| formula | space group | system | theory | calculated band gap [eV] | expt. |
|---|---|---|---|---|---|
| MgCdTe2 | P3m1 | - | PBE0@PBE | 2.93 | - |
| Hg2ZnCd3SSe5 | P3m1 | - | HSE06 | 0.64 | - |
| ReMn₅Pt₂ | P4/mmm, no. 123 | (001)-plane biaxial strain: +3% | LDA | 0.00 | - |
| ordered Hf₀.₅Ti₀.₅O₂ | P4̄m2, no. 115 | - | LDA | 2.31 | Hf0.5Ti0.5O2 (orthorhombic, Pbcn): optical gap 3.42 eV (nanostructure, nanocrystalline sputtered film, allowed indirect transition, optical transmission) |